Crystal  Space group  System  Method  Remark  Result
C  -  sheet, -1.2% biaxial strain in its plane  AIREBO (force field)  -  strain energy Es 10.41 meV per atom; mean in-plane 2D stress (positive = tensile) -5.672 N/m
cadmium tin oxide (CdSnO₃)  R32, rhombohedral  +2.25% uniaxial strain along [1-100], other dimensions held  DFT (PBEsol)  -  strain energy Es 4.413 meV per atom; σ (uniaxial, tension positive) 5.117 GPa
Pd₆GeSi₂  P6̄, hexagonal  +2% uniaxial strain along [0001], other dimensions held  SCAN  -  strain energy Es 3.238 meV per atom; σ (uniaxial, tension positive) 3.728 GPa
ordered WS₁.₂₅Se₀.₇₅  P3m1, trigonal  -1.5% biaxial strain in the (0001) plane  PET-MAD-S 1.6+D3(BJ) (machine-learned potential)  -  strain energy Es 7.753 meV per atom; mean in-plane stress (negative in compression) -4.423 GPa
W3Mo2  C2/m  +2% biaxial strain in the (010) plane  EAM (force field)  -  strain energy Es 18.96 meV per atom; mean in-plane stress (negative in compression) 9.240 GPa
ordered MoS₀.₅Se₁.₅  -  two-dimensional (2D) nanosheet, +2% uniaxial strain along a shortest lattice vector  DFT (PBE)  -  strain energy Es 3.716 meV per atom; uniaxial stress (tension positive) 1.982 N/m
AlBN2  P3m1  -0.8% biaxial strain in the (0001) plane  SCAN  -  strain energy Es 2.159 meV per atom; mean in-plane stress (negative in compression) -4.864 GPa
Mg2TiGeO6  R3  +1.6% biaxial strain in the (0001) plane, other dimensions held  DFT (PBE)  -  strain energy Es 6.643 meV per atom; mean in-plane stress (negative in compression) 6.698 GPa
ordered Zr₀.₂₅Ti₀.₇₅Si  Pm, monoclinic  +3.6% biaxial strain in the (001) plane, other dimensions held  PET-OMAD-S (machine-learned potential)  -  strain energy Es 39.56 meV per atom; mean in-plane stress (negative in compression) 10.65 GPa
lithium vanadium selenide (Li₂VSe₂)  Fmm2, orthorhombic  -2% biaxial strain in the (001) plane  PET-OMat-S (machine-learned potential)  -  strain energy Es 3.381 meV per atom; mean in-plane stress (negative in compression) -1.343 GPa
ordered Ge₀.₇₅Si₀.₂₅O₂  P2, monoclinic  +1% biaxial strain in the (001) plane  rigid-ion Morse (force field)  -  strain energy Es 1.827 meV per atom; mean in-plane stress (negative in compression) 3.092 GPa
intermetallic W₂Mo  Fmmm, orthorhombic  +1.5% uniaxial strain along [010]  DFT (PBEsol)  doubtful  strain energy Es 4.198 meV per atom
ordered In₀.₈Ga₀.₂Sb  Imm2, orthorhombic  -2.4% uniaxial strain along [001]  PET-OMAD-S (machine-learned potential)  -  strain energy Es 2.216 meV per atom; σ (uniaxial, tension positive) -0.836 GPa
Hf5CN4  R-3m  +2% biaxial strain in the (0001) plane  PET-OMAD-S (machine-learned potential)  -  strain energy Es 12.76 meV per atom; mean in-plane stress (negative in compression) 8.467 GPa
anti-ReO3 Cu₃N  -  -3.6% uniaxial strain along [001]  AM05  -  strain energy Es 15.91 meV per atom; σ (uniaxial, tension positive) -11.07 GPa
ordered Mg₀.₅Zn₀.₅Se  R3m, rhombohedral  +3% uniaxial strain along [0001], other dimensions held  DFT (PBEsol)  -  strain energy Es 6.195 meV per atom; σ (uniaxial, tension positive) 2.794 GPa
BiTeI  -  two-dimensional (2D) nanosheet, +1.5% biaxial strain in its plane  PBEsol+D3  -  strain energy Es 2.835 meV per atom; mean in-plane 2D stress (positive = tensile) 0.565 N/m
ordered W₀.₇₅Mo₀.₂₅O₃  P4, tetragonal  +2% uniaxial strain along [001]  DFT (PBEsol)  -  strain energy Es 2.258 meV per atom; σ (uniaxial, tension positive) 2.670 GPa
sodium indium sulfide (NaInS₂)  R3̄m, rhombohedral  +3% biaxial strain in the (0001) plane, other dimensions held  DFT (PBEsol)  -  strain energy Es 15.66 meV per atom; mean in-plane stress (negative in compression) 3.775 GPa
GaVS4  Cmcm  +1.6% biaxial strain in the (001) plane  DFT (PBEsol)  -  strain energy Es 3.124 meV per atom; mean in-plane stress (negative in compression) 1.567 GPa
zirconium bromide (ZrBr₄)  P2/c, monoclinic  +1.5% biaxial strain in the (001) plane  r²SCAN+D3(BJ)  -  strain energy Es 0.745 meV per atom; mean in-plane stress (negative in compression) 0.282 GPa
Cs₂ZnSeSO₆  R3̄m, rhombohedral  +0.5% biaxial strain in the (0001) plane  DFT-LDA  -  strain energy Es 0.433 meV per atom; mean in-plane stress (negative in compression) 0.860 GPa
Ba2YCu3O8  P4/mmm  -3% biaxial strain in the (001) plane, other dimensions held  r2SCAN meta-GGA  -  strain energy Es 30.48 meV per atom; mean in-plane stress (negative in compression) -14.29 GPa
ordered InTe₀.₅Se₀.₂₅S₀.₂₅  Cm, monoclinic  -1.5% biaxial strain in the (100) plane  PET-OMat-S (machine-learned potential)  -  strain energy Es 2.148 meV per atom; mean in-plane stress (negative in compression) -0.755 GPa
intermetallic Fe₅CoNi₄  P2/m, monoclinic  +1% biaxial strain in the (001) plane  PET-OMat-S (machine-learned potential)  -  strain energy Es 2.434 meV per atom; mean in-plane stress (negative in compression) 3.371 GPa
ordered Ta₀.₅Nb₀.₅C  P4/mmm, tetragonal  +1% biaxial strain in the (110) plane  PET-OMat-S (machine-learned potential)  -  strain energy Es 4.616 meV per atom; mean in-plane stress (negative in compression) 6.419 GPa
ordered SnS₁.₅Se₀.₅  P3m1, trigonal  -1% biaxial strain in the (0001) plane  PET-MAD-S 1.6+D3(BJ) (machine-learned potential)  -  strain energy Es 2.346 meV per atom; mean in-plane stress (negative in compression) -1.606 GPa
ordered W₀.₅Mo₀.₅SiC₂  P3m1, trigonal  +1% biaxial strain in the (0001) plane  PET-OMAD-S (machine-learned potential)  -  strain energy Es 2.647 meV per atom; mean in-plane stress (negative in compression) 3.653 GPa
GeSb₂Se₂Te₂  -  two-dimensional (2D) nanosheet, +0.75% uniaxial strain along a shortest lattice vector  PET-MAD-S 1.6 (machine-learned potential)  -  strain energy Es 0.252 meV per atom; uniaxial stress (tension positive) 0.505 N/m
ordered Mg₀.₁₂₅Zn₀.₈₇₅O  Pm, monoclinic  -1.6% uniaxial strain along [010]  PET-OMat-S (machine-learned potential)  -  strain energy Es 1.195 meV per atom; σ (uniaxial, tension positive) -1.986 GPa
SiO₂  P6₂22, hexagonal  +1% biaxial strain in the (0001) plane, other dimensions held  PET-OMat-S (machine-learned potential)  -  strain energy Es 2.419 meV per atom; mean in-plane stress (negative in compression) 2.730 GPa
Hf2CN  R-3m  +1.5% uniaxial strain along [0001], other dimensions held  SevenNet-l3i5 (machine-learned potential)  -  strain energy Es 3.370 meV per atom; σ (uniaxial, tension positive) 5.869 GPa